Simulation summary

## InB2N3 (Cmc21), under biaxial strain of +1.5% in the (100) plane
PBE0@PBE results
calculated Eg (direct): 2.348 eV